Computed values

Crystal & System & Functional & Remark & Molecular ΔE$_{ads}$ (negative for binding) [eV] \\
\hline
amorphous SiO2 with 4.1 OH per nm² & dicarbonyl(cyclopentadienyl)(ethyl)ruthenium adsorbed on a full inhibitor layer of bis(dimethylamino)dimethylsilane (bound by SiMe2(NMe2)2 + H* → SiC4H12N* + C2H7N; 2.1 per nm²), 1.45 nm² cell & ωB97M-V//r2SCAN+rVV10 & not checked against measurements; one patch of a glass that a learned potential made; the slab has a lower form & -0.83 \\
clean Ru(0001) & HfCl4 adsorbed on a full inhibitor layer of p-toluidine (bound by toluidine → C7H8N* + ½ H2; 1.9 per nm²), less one molecule per cell,, 1.57 nm² cell & optB88-vdW//r2SCAN+rVV10 & not checked against measurements & -2.64 \\
bare TiN(100) slab & RuO4 adsorbed on a full inhibitor layer of butanoic acid (bound by nPrCOOH → C4H7O2* + ½ H2; 5.6 per nm²), 1.78 nm² cell & optB88-vdW//r2SCAN+rVV10 & not checked against measurements; the adsorbed precursor is ionized, so this holds only at about one per cell & -1.21 \\
amorphous HfO$_{2}$ with 6.7 OH/nm² & (cyclopentadienyl)tris(dimethylamido)hafnium adsorbed on a full inhibitor layer of 1-octanethiol (bound by OctSH + OH* → C8H17S* + H2O; 4.2 per nm²), less one molecule per cell,, 1.19 nm² cell & rev-vdW-DF2//r2SCAN+rVV10 & not checked against measurements; one patch of a glass that a learned potential made & -0.77 \\
clean W(110) & WOCl4 adsorbed on a full inhibitor layer of aniline (bound by aniline → C6H6N* + ½ H2; 2.7 per nm²), less one molecule per cell,, 1.48 nm² cell & r2SCAN+rVV10 & not checked against measurements & -5.06 \\
clean Cu(111) & dicarbonyl(cyclopentadienyl)cobalt adsorbed on a full inhibitor layer of aniline (bound by aniline → C6H6N* + ½ H2; 5.4 per nm²), less one molecule per cell,, 1.48 nm² cell & rev-vdW-DF2//r2SCAN+rVV10 & not checked against measurements & -0.40 \\
amorphous WO3 with 4.1 OH per nm² (a model of tungsten's native oxide), carrying the product of O-H* + Mo(NMe2)4 → O-Mo(NMe2)3* + HNMe2 & H2 adsorbed, 1.46 nm² cell & optB88-vdW//r2SCAN+rVV10 & not checked against measurements; one patch of a glass that a learned potential made; the precursor's own reaction is doubtful & -0.10 \\
clean Pt(111) & H2O adsorbed on a full inhibitor layer of acetic acid (bound by AcOH → C2H3O2* + ½ H2; 7.2 per nm²), 1.67 nm² cell & optB88-vdW//r2SCAN+rVV10 & r2SCAN+rVV10 missed its lab check on layers' densities and losses; includes a rearrangement of the surface & -0.57 \\